Computed values

Calculations on CsReCl₆ [R3̄, No. 148] with r2SCAN+rVV10 yield a magnitude of the Re quadrupole coupling constant of 513 MHz, a highest pure quadrupole resonance frequency of rhenium of 154 MHz, a Vzz at the Cl nucleus of 14.0 ×10²¹ V/m², an asymmetry parameter of the electric field gradient at Cl of 0.19, a magnitude of the Cl quadrupole coupling constant of 27.7 MHz and a highest pure quadrupole resonance frequency of chlorine of 13.9 MHz.

Calculations on Ho₂Pd₂Pb [P4/mbm, No. 127] with r²SCAN yield a ⟨V_Bader⟩(Ho) of 16.3 Å³, a ⟨V_Bader⟩(Pd) of 23.6 Å³ and a ⟨V_Bader⟩(Pb) of 29.8 Å³.

With r2SCAN+rVV10, we obtain for TlCeGeS₄ [P1̄, No. 2] an unsigned on-site spin magnetic moment (Ce, w/ SOC) of 0.98 μB and a net spin magnetic moment including spin–orbit interaction of 0.99 μB per formula unit.

Calculations on 12H-Na₂Ba₆Ru₂V₂O₁₇ with r²SCAN yield a K0 of 80 GPa.

With HSE, we obtain for AuCrTe₄ [P2/m, No. 10] a theoretical bandgap energy of 0.00 eV.

Calculations on Rb₂CaCeS₄ [P2/m, No. 10] with r2SCAN+rVV10 yield a Vzz at the Ca nucleus of 1.17 ×10²¹ V/m², an asymmetry parameter of the electric field gradient at Ca of 0.13, a magnitude of the Ca quadrupole coupling constant of 1.16 MHz, a highest pure quadrupole resonance frequency of calcium of 0.248 MHz, a Vzz at the Ce nucleus of 9.52 ×10²¹ V/m² and an asymmetry parameter of the electric field gradient at Ce of 0.70.

With r²SCAN, we obtain for CsRb₂HgF₆ [P2₁/c, No. 14] a valence-band separation Ev1 − Ev2 within the VBM spin channel of 0.00 eV.

With r²SCAN, we obtain for TmPtAl [Pnma] an unscreened intraband plasma energy of 3.81 eV, a minimum unscreened ħω_p over polarizations of 3.05 eV, an energy of the lowest-lying plasmon of 15.32 eV, a plasmonic FOM (−Re ε/Im ε) at 633 nm of 0.19, a solar absorptance of an opaque sample of 42 % and a VLT (10 nm film) of 31 %.